Calculations on MnPb₄Se₂Te₃ in #107 with r2SCAN (remark: not the ground state) yield a volume of 31.1 Å³ per atom. Calculations on Se₂Te₂VW in #187 with rev-vdW-DF2 yield a volume of 22.7 Å³ per atom. Calculations on Hf₃Mo₄ in #139 with r2SCAN yield a volume of 17.7 Å³ per atom. With HISS, we obtain for Au₇Ni in #139 a volume of 16.6 Å³ per atom. With GAM, we obtain for Al₄As₃Ga₂P₃ in #156 a volume of 22.3 Å³ per atom. Calculations on La₂SbSnY in #26 with PBEsol yield a volume of 30.5 Å³ per atom. With LDA, we obtain for ordered Sn₁.₅SiGe₀.₅N₄ in #8 a volume of 10.7 Å³ per atom. With r2SCAN, we obtain for AsLaSbY in #160 a volume of 29.8 Å³ per atom. Calculations on MgAl2HfO6 in R3 with r2SCAN yield a volume of 9.7 Å³ per atom. With PET-MAD-S 1.6+D3(BJ) (machine-learned potential), we obtain for C₆H₄Br₂O₂S in #7 (-2% equibiaxial strain in (001)) a volume of 13.3 Å³ per atom. With PBEsol, we obtain for HfNaNbO₆Sr in #216 (+1% equibiaxial strain in (001)) a volume of 13.2 Å³ per atom. Calculations on Cr3Hf4 in I4/mmm with PET-OMat-S (machine-learned potential) yield a volume of 17.5 Å³ per atom. With PBEsol, we obtain for ordered Cs₀.₅K₀.₅ZnSb₀.₇₅P₀.₂₅ in #8 a volume of 31.1 Å³ per atom. With LDA, we obtain for GeMnRhRu in #216 (-1% equibiaxial strain in (001)) a volume of 12.9 Å³ per atom. Calculations on ordered W₀.₂₅Mo₀.₇₅STe in #187 with rev-vdW-DF2 yield a volume of 21.3 Å³ per atom. Calculations on MgSiSr in #62 (+2% axial strain in the [100] direction) with PET-MAD-S 1.6 (machine-learned potential) yield a volume of 25.7 Å³ per atom. Calculations on Se₈Zr₅ in #166 with vdW-DF3-opt2 yield a volume of 23.3 Å³ per atom. With PET-OMat-S (machine-learned potential), we obtain for FePd₅ in #65 a volume of 14.9 Å³ per atom. Calculations on AuRu₄Ta in #216 with MACE-MPA-0 (machine-learned potential) yield a volume of 15.5 Å³ per atom. Calculations on AsGeHRb₂ in #11 with PET-MAD-S 1.6 (machine-learned potential) yield a volume of 28.4 Å³ per atom. With HSE06+D3(BJ), we obtain for C₁₀H₁₀Br₆IN₂P in #12 a volume of 15.8 Å³ per atom. Calculations on CdO₄Sn₃ in #107 (under an applied pressure of 6 GPa) with r²SCAN+D3(BJ) yield a volume of 15.0 Å³ per atom. With r2SCAN, we obtain for ZnInGaSe3Te in P1 (-1.2% uniaxial strain along [100]) a volume of 27.6 Å³ per atom. With LDA, we obtain for HfMgNi₄ in #216 a volume of 12.4 Å³ per atom.